{"formula": "Zr4VN5", "sg": "R-3m", "xc": "BEEF-vdW", "E_form [eV per atom]": -1.49}
{"formula": "Li2CaGeSe4", "sg": "I-42m", "xc": "hybrid DFT (HSE06)", "E_form [eV per atom]": -1.21}
{"formula": "CuNbS3", "sg": "P21/m", "xc": "HSE06+D3(BJ)", "remark": "doubtful: it includes the strain energy of another functional's geometry", "E_form [eV per atom]": -0.84}
{"formula": "PtAuF4", "sg": "C2/m", "xc": "WC", "E_form [eV per atom]": -0.83}
{"formula": "Zr4Ni5Pt3Sn4", "sg": "P-43m", "xc": "DFT (LDA)", "remark": "doubtful: it includes the strain energy of another functional's geometry", "E_form [eV per atom]": -0.58}
{"formula": "Rb2PbTe2", "sg": "Ibam", "xc": "DFT (PBEsol)", "E_form [eV per atom]": -0.72}
{"formula": "CoRhAg14", "sg": "Cmmm", "xc": "DFT (PBEsol)", "E_form [eV per atom]": 0.14}
{"formula": "palladium diselenide", "sg": "C2/c", "xc": "rVV10", "E_form [eV per atom]": -0.27}
{"formula": "Mn4Fe2GaGe", "sg": "Pmmm", "xc": "DFT (PBEsol)", "E_form [eV per atom]": -0.08}
{"formula": "SiGe3N4O2", "sg": "P1", "xc": "SevenNet-0 (machine-learned potential)", "E_form [eV per atom]": -0.87}
{"formula": "Ba3Al2Se6", "sg": "I4/mmm", "xc": "r2SCAN+D3(BJ)", "remark": "doubtful: it includes the strain energy of another functional's geometry", "E_form [eV per atom]": -1.73}
{"formula": "AuPF6", "sg": "Fm-3m", "xc": "RPA@r2SCAN", "remark": "doubtful: it includes the strain energy of another functional's geometry", "E_form [eV per atom]": -2.02}
{"formula": "ZrICl", "sg": "P1", "case": "P1 atomic arrangement", "xc": "rVV10", "E_form [eV per atom]": -1.49}
{"formula": "Y6Ga2O", "sg": "Fm-3m", "xc": "MACE-MPA-0 (machine-learned potential)", "E_form [eV per atom]": -0.88}
{"formula": "ScRhSn", "sg": "Pnma", "xc": "DFT (r2SCAN)", "E_form [eV per atom]": -0.86}
{"formula": "FrAg2CuTe2", "sg": "C2/m", "xc": "hybrid DFT (HSE06)", "E_form [eV per atom]": -0.47}